Within harmonic transition-state theory on RPBE//rev-vdW-DF2, the reaction SiF* + H* → HF* + Si* on Si-terminated tetragonal WSi2(112) (remark: the surface itself rearranges) is found to have a log10 of the forward rate constant in s⁻¹ (200 °C, per site at unit coverages) of -7.1, a log10 of the forward rate constant in s⁻¹ (300 °C, per site at unit coverages) of -3.6 and a log10 of the forward rate constant in s⁻¹ (400 °C, per site at unit coverages) of -1.1.
IrF₄* dissociation to IrF₃* + F* at the (111) surface of iridium was studied in harmonic transition-state theory on RPBE//rev-vdW-DF2, where its log10 of the forward rate constant in s⁻¹ (200 °C) equals 8.9, its log10 of the forward rate constant in s⁻¹ (300 °C) equals 9.5, its log10 of the forward rate constant in s⁻¹ (400 °C) equals 9.9 and its log10 of the backward rate constant in s⁻¹ (300 °C, per site at unit coverages) equals 3.9.